Sc₃CoIn (P6₃/mmc, hexagonal) by r2SCAN+rVV10 (remark: doubtful: it includes the strain energy of another functional's geometry) -> ΔE_f -0.33 eV/atom
MoWNi₄Si₆ (Pm, monoclinic) by r2SCAN -> density of electronic states g(E) within roughly 0.4 eV on either side of the Fermi level 0.241 states/eV per atom, ΔE_mix vs. Pmc21 MoNi₂Si₃ and Pmc21 WNi₂Si₃ -0.165 meV atom⁻¹
MoIr₃Al₂ (P4/mmm, tetragonal) by MACE-MPA-0 (machine-learned potential) -> compression modulus 295 GPa
AgCuS6 (C2/m), sheet, 1 layer by r2SCAN+D3(BJ) -> electron work function 5.19 eV
Sc₄Ru₃Ga (R3̄m, rhombohedral), neutral Sc-site vacancy (V_Sc) (next to 1 Ga, 7 Ru and 6 Sc), 32-atom host supercell, chemical potentials taken from the elemental phases by r2SCAN-L (remark: doubtful: it includes the strain energy of another functional's geometry) -> formation energy E_f 2.22 eV
Ti₂RuSi₂, thin (100)-oriented layer, around 9 Å in thickness, indices relative to the ordered structure's axes, outermost Ti exchanged for V by r2SCAN -> electron work function 4.68 eV
SrPt₃P (C2/m, monoclinic), K replacing Sr (K_Sr), 1/6 substitution by MS-B86bl (remark: doubtful: it includes the strain energy of another functional's geometry) -> substitution energy 2.47 eV
Pd3In (Pm-3m), Nb substituting for In, 1 in 8 by PBEsol -> lattice parameter along the a axis 3.962 Å, average nearest-neighbor distance at the 12-coordinate dopant site 2.755 Å, relative variation of the volume per atom -0.601 %